Computed values

AlB in P-6m2 by r2SCAN meta-GGA -> V/N 10.5 Å³/atom